Simulation summary

Within LDA, monoclinic (P21/c) HfO2 (clamped to the polar phase's (011) plane at +3% biaxial strain, in its own lowest orientation) (remark: not checked against measurements) is found to have an energy relative to the polar o-phase (Pca2_1) film of -26.8 meV per formula unit.
Ce-substituted HfO2 (monoclinic, P21/c) with a Ce cation fraction of 6.25% (clamped to the polar phase's (001) plane at -3% biaxial strain, in its own lowest orientation, one quasi-random Hf30Ce2O64 cell) was studied in r2SCAN+rVV10 (remark: not checked against measurements), where its energy relative to the polar o-phase (Pca2_1) film equals -18.3 meV per formula unit.
Within r2SCAN+rVV10, ZrO2, polar orthorhombic phase (Pca21) (clamped to the polar phase's (001) plane at +2% biaxial strain, in its own lowest orientation) (remark: not checked against measurements) is found to have an energy relative to the polar o-phase (Pca2_1) film of -11.3 meV per formula unit.
monoclinic (P21/c) HfO2 with Mg on 3.12% of the cation sites and compensating vacancies on 1.56% of the O sites (clamped to the polar phase's (111) plane at +1% biaxial strain, in its own lowest orientation, one quasi-random Hf31MgO63 cell) was studied in r2SCAN (remark: not checked against measurements), where its energy relative to the polar o-phase (Pca2_1) film equals 22.2 meV per formula unit.
monoclinic (P21/c) Hf0.5Zr0.5O2 with La on 6.25% of the cation sites and compensating vacancies on 1.56% of the O sites (clamped to the polar phase's (001) plane at +2% biaxial strain, in its own lowest orientation, one quasi-random Hf15Zr15La2O63 cell) was studied in PBEsol (remark: not checked against measurements), where its energy relative to the polar o-phase (Pca2_1) film equals -53.6 meV per formula unit.
Within r2SCAN+rVV10, Ge-substituted Hf0.5Zr0.5O2 (monoclinic, P21/c) with a Ge cation fraction of 6.25% (clamped to the polar phase's (001) plane at -1% biaxial strain, in its own lowest orientation, one quasi-random Hf15Zr15Ge2O64 cell) (remark: not checked against measurements) is found to have an energy relative to the polar o-phase (Pca2_1) film of -23.9 meV per formula unit.
Sc-substituted Pbca ZrO2 (antipolar orthorhombic), Sc/(all cations) = 6.25%, compensating O vacancy site fraction = 1.56% (clamped to the polar phase's (111) plane at +1% biaxial strain, in its own lowest orientation, one quasi-random Zr30Sc2O63 cell) was studied in r2SCAN (remark: not checked against measurements), where its energy relative to the polar o-phase (Pca2_1) film equals -2.7 meV per formula unit.
Within r2SCAN, Mg-substituted Pbca Hf0.5Zr0.5O2 (antipolar orthorhombic), Mg/(all cations) = 3.12%, compensating O vacancy site fraction = 1.56% (clamped to the polar phase's (111) plane at +3% biaxial strain, in its own lowest orientation, one quasi-random Zr16Hf15MgO63 cell) (remark: not checked against measurements) is found to have an energy relative to the polar o-phase (Pca2_1) film of 11.2 meV per formula unit.